Simulation summary

| Compound | Space group | Case | Functional | Remark | Result |
|---|---|---|---|---|---|
| ordered Hg<sub>0.5</sub>Zn<sub>0.5</sub>S | #31 | holes in the valence band | r²SCAN with spin–orbit coupling | The undoped crystal's own electrons and holes change the coefficient by 10 μV/K or more up to 10¹⁸ per cm³ at 900 K, and the second set's often at heavier doping and lower temperature too. Those values hang on the gap, and on giving electrons and holes the same relaxation time. r2SCAN usually makes a gap too narrow. HSE06 gives these bands a gap of 1.48 eV | Seebeck coefficient at 900 K (doping 1e+18 per cm³) 503 μV/K; Seebeck coefficient at 900 K (doping 1e+19 per cm³) 482 μV/K; Seebeck coefficient at 900 K (doping 1e+20 per cm³) 290 μV/K; Seebeck coefficient at 900 K (doping 1e+21 per cm³) 129 μV/K |
| La2ScRhO6 | P21/c | holes | r²SCAN with spin–orbit coupling | The holes are so heavy that they may hop rather than move in bands, which the calculation assumes | Seebeck coefficient at 900 K (doping 1e+18 per cm³) 852 μV/K; Seebeck coefficient at 900 K (doping 1e+19 per cm³) 654 μV/K; Seebeck coefficient at 900 K (doping 1e+20 per cm³) 456 μV/K; Seebeck coefficient at 900 K (doping 1e+21 per cm³) 261 μV/K |
| calcite-type AlBO3 | R-3c | holes | r²SCAN with spin–orbit coupling | - | Seebeck coefficient at 900 K (doping 1e+18 per cm³) 837 μV/K; Seebeck coefficient at 900 K (doping 1e+19 per cm³) 639 μV/K; Seebeck coefficient at 900 K (doping 1e+20 per cm³) 442 μV/K; Seebeck coefficient at 900 K (doping 1e+21 per cm³) 252 μV/K |
| LaYS2F2 | P4mm | electrons | r²SCAN with spin–orbit coupling | - | Seebeck coefficient at 900 K (doping 1e+18 per cm³) -550 μV/K; Seebeck coefficient at 900 K (doping 1e+19 per cm³) -353 μV/K; Seebeck coefficient at 900 K (doping 1e+20 per cm³) -168 μV/K |
| Pb<sub>3</sub>SnTe<sub>4</sub> | #123 | holes in the valence band | HSE06 with spin–orbit coupling | - | Seebeck coefficient at 900 K (doping 1e+18 per cm³) -14 μV/K; Seebeck coefficient at 900 K (doping 1e+19 per cm³) 51 μV/K; Seebeck coefficient at 900 K (doping 1e+20 per cm³) 208 μV/K; Seebeck coefficient at 900 K (doping 1e+21 per cm³) 103 μV/K |
| InAgGeS₄ | I-4, #82 | n-type carriers | HSE06 with spin–orbit coupling | - | Seebeck coefficient at 900 K (doping 1e+18 per cm³) -470 μV/K; Seebeck coefficient at 900 K (doping 1e+19 per cm³) -276 μV/K; Seebeck coefficient at 900 K (doping 1e+20 per cm³) -112 μV/K |
| InS (indium(II) sulfide) | #194 | n-type carriers | r²SCAN with spin–orbit coupling | - | Seebeck coefficient at 900 K (doping 1e+18 per cm³) -435 μV/K; Seebeck coefficient at 900 K (doping 1e+19 per cm³) -246 μV/K; Seebeck coefficient at 900 K (doping 1e+20 per cm³) -117 μV/K |
| Bi<sub>2</sub>TiO<sub>5</sub> | #36 | holes in the valence band | r²SCAN with spin–orbit coupling | - | Seebeck coefficient at 900 K (doping 1e+18 per cm³) 806 μV/K; Seebeck coefficient at 900 K (doping 1e+19 per cm³) 608 μV/K; Seebeck coefficient at 900 K (doping 1e+20 per cm³) 410 μV/K; Seebeck coefficient at 900 K (doping 1e+21 per cm³) 218 μV/K |
| PbZr<sub>3</sub>O<sub>4</sub>F<sub>6</sub> | #225 | n-type carriers | HSE06 with spin–orbit coupling | - | Seebeck coefficient at 900 K (doping 1e+18 per cm³) -735 μV/K; Seebeck coefficient at 900 K (doping 1e+19 per cm³) -536 μV/K; Seebeck coefficient at 900 K (doping 1e+20 per cm³) -338 μV/K; Seebeck coefficient at 900 K (doping 1e+21 per cm³) -133 μV/K |
| BaAg<sub>2</sub>SiSe<sub>2</sub>S<sub>2</sub> | #5 | holes in the valence band | HSE06 with spin–orbit coupling | - | Seebeck coefficient at 900 K (doping 1e+18 per cm³) 526 μV/K; Seebeck coefficient at 900 K (doping 1e+19 per cm³) 330 μV/K; Seebeck coefficient at 900 K (doping 1e+20 per cm³) 151 μV/K |
| β-Zr<sub>2</sub>N<sub>2</sub>S | - | n-type carriers | HSE06 with spin–orbit coupling | - | Seebeck coefficient at 900 K (doping 1e+18 per cm³) -590 μV/K; Seebeck coefficient at 900 K (doping 1e+19 per cm³) -392 μV/K; Seebeck coefficient at 900 K (doping 1e+20 per cm³) -203 μV/K; Seebeck coefficient at 900 K (doping 1e+21 per cm³) -68 μV/K |
| α-aluminium orthophosphate | - | n-type carriers | HSE06 with spin–orbit coupling | - | Seebeck coefficient at 900 K (doping 1e+18 per cm³) -549 μV/K; Seebeck coefficient at 900 K (doping 1e+19 per cm³) -352 μV/K; Seebeck coefficient at 900 K (doping 1e+20 per cm³) -167 μV/K |
| rhombohedral CsGeBr3 | R3m | holes | HSE06 with spin–orbit coupling | - | Seebeck coefficient at 900 K (doping 1e+18 per cm³) 398 μV/K; Seebeck coefficient at 900 K (doping 1e+19 per cm³) 212 μV/K; Seebeck coefficient at 900 K (doping 1e+20 per cm³) 82 μV/K |
| ZnInON | #26 | n-type carriers | r²SCAN with spin–orbit coupling | The undoped crystal's own electrons and holes change the coefficient by 10 μV/K or more up to 10¹⁸ per cm³ at 600 K and up to 10¹⁹ at 900 K, and the second set's often at heavier doping and lower temperature too. Those values hang on the gap, and on giving electrons and holes the same relaxation time. r2SCAN usually makes a gap too narrow. HSE06 gives these bands a gap of 1.10 eV | Seebeck coefficient at 900 K (doping 1e+18 per cm³) -91 μV/K; Seebeck coefficient at 900 K (doping 1e+19 per cm³) -108 μV/K |
| BaBiBS<sub>4</sub> | #12 | holes in the valence band | r²SCAN with spin–orbit coupling | - | Seebeck coefficient at 900 K (doping 1e+18 per cm³) 701 μV/K; Seebeck coefficient at 900 K (doping 1e+19 per cm³) 503 μV/K; Seebeck coefficient at 900 K (doping 1e+20 per cm³) 307 μV/K; Seebeck coefficient at 900 K (doping 1e+21 per cm³) 130 μV/K |
| orthorhombic zirconium(IV) molybdate | - | holes in the valence band | r²SCAN with spin–orbit coupling | - | Seebeck coefficient at 900 K (doping 1e+18 per cm³) 818 μV/K; Seebeck coefficient at 900 K (doping 1e+19 per cm³) 619 μV/K; Seebeck coefficient at 900 K (doping 1e+20 per cm³) 421 μV/K; Seebeck coefficient at 900 K (doping 1e+21 per cm³) 224 μV/K |